Simulation summary

## pyrite-type magnesium ditelluride [Pa-3], N(Te) defect
r2SCAN+rVV10 with HSE06 band edges results
(0/−) level relative to the valence band maximum: 0.05 eV
(0/−) level's depth below the conduction band minimum: 1.77 eV

## ordered ZnTe0.2Se0.8 [I-4m2], V(Te) defect
HSE results
(2+/0) level relative to the valence band maximum: 1.07 eV
(2+/0) level's depth below the conduction band minimum: 1.00 eV

## Rb2K2OI2 [I4/mmm], H(i) defect
r2SCAN+rVV10 with HSE06 band edges results
remark: further charges may be stable
(+/−) level relative to the valence band maximum: 2.22 eV
(+/−) level's depth below the conduction band minimum: 0.22 eV

## Mg6Se5S [C2/m], V(Se) defect, site 4g at 0 0.33 0
HSE results
remark: further charges may be stable
(2+/+) level relative to the valence band maximum: 2.10 eV
(2+/+) level's depth below the conduction band minimum: 0.68 eV
(+/0) level relative to the valence band maximum: 2.20 eV
(+/0) level's depth below the conduction band minimum: 0.57 eV

## sapphire (alumina), (La(Al)–H(i)) defect complex
r²SCAN results
(2+/+) level relative to the valence band maximum: -0.11 eV
(+/−) level relative to the valence band maximum: 4.80 eV

## α-Bi2O2(SeO3) [Aem2], Sn(Bi) defect, site 4c at 0.38 0.25 0.47
HSE results
(+/−) level relative to the valence band maximum: 2.31 eV
(+/−) level's depth below the conduction band minimum: 1.75 eV

## alpha-arsenic telluride, Sn(As) defect, site 4i at 0.29 0 0.86
HSE results
(+/0) level relative to the valence band maximum: 0.45 eV
(+/0) level's depth below the conduction band minimum: 0.29 eV
(0/−) level relative to the valence band maximum: 0.48 eV
(0/−) level's depth below the conduction band minimum: 0.26 eV

## monoclinic CaGe2O5, Cl(O) defect, site 8f at 0.19 0.44 0.93
HSE results
(+/−) level relative to the valence band maximum: 4.00 eV
(+/−) level's depth below the conduction band minimum: 0.62 eV

## CsAg5Te3 [P42/mnm], I on Te's site, site 4f at 0.4 0.4 0
DD-RSH-CAM results
(+/0) level relative to the valence band maximum: 0.67 eV
(+/0) level's depth below the conduction band minimum: 0.01 eV

## AlVO4 [C2/m], Si on Al's site
r2SCAN with HSE06 band edges results
remark: further charges may be stable
(+/0) level relative to the valence band maximum: 3.01 eV
(+/0) level's depth below the conduction band minimum: 0.86 eV

## ordered MgTe0.25Se0.75 [R3m], Te(i) defect
HSE results
remark: further charges may be stable
(0/−) level relative to the valence band maximum: 2.33 eV
(0/−) level's depth below the conduction band minimum: 0.12 eV

## La2S3 (lanthanum sulfide) [Pnma], Mg(La) defect, site 4c at 0.26 0.25 0.96
HSE results
(+/−) level relative to the valence band maximum: 0.87 eV
(+/−) level's depth below the conduction band minimum: 0.86 eV